When NiAgCu2 (P2/m) is calculated with DFT (PBE), the E_form is 0.14 eV atom⁻¹.
When Cd5S3Se2 (I-4m2) is calculated with DFT (r2SCAN), the E_form is -0.77 eV atom⁻¹.
We ran DFT (LDA) on SnGeS3Se (P1) and found that its E_form is -0.36 eV atom⁻¹.
When Pb2Cd (I4/mmm) is calculated with MACE-MPA-0 (machine-learned potential), the E_form is 0.03 eV atom⁻¹.
We ran DFT (PBE) on AgAs2 (Pa-3) and found that its E_form is 0.19 eV atom⁻¹.
When Nb3C2 (P63/mmc) is calculated with DFT (r2SCAN), the E_form is -0.48 eV atom⁻¹.
When Ta2CrB2 (P4/mbm) is calculated with DFT (PBE), the E_form is -0.70 eV atom⁻¹.
We ran MACE-MPA-0 (machine-learned potential) on Ag2InGaO4 (C2/m) and found that its E_form is -1.26 eV atom⁻¹.
We ran DFT (PBEsol) on NaPAsI (P4mm) and found that its E_form is -0.22 eV atom⁻¹.
We ran DFT (PBE) on a sheet of SnGeSc4Se4Te4 (remark: doubtful: it includes the strain energy of another functional's geometry) and found that its E_form is -1.11 eV atom⁻¹.
We ran SevenNet-l3i5 (machine-learned potential) on AuReO4 (I41/a) and found that its E_form is -0.98 eV atom⁻¹.
When Ti2Fe4SnC (P4/mmm) is calculated with PET-OMat-S (machine-learned potential), the E_form is 0.21 eV atom⁻¹.
When cubic HfO2 (Fm-3m) is calculated with DFT (PBE), the E_form is -3.48 eV atom⁻¹. Measurements on HfO2 (phase not stated) find a formation enthalpy of -271.5 kcal/mol (298 K).
We ran PET-OMat-S (machine-learned potential) on BSb (P63mc) and found that its E_form is 0.39 eV atom⁻¹.
When Y2Sc3N5 (R-3m) is calculated with PET-OMat-S (machine-learned potential), the E_form is -1.85 eV atom⁻¹.
When InGaN2 (P-4m2) is calculated with DFT (LDA), the E_form is -0.61 eV atom⁻¹.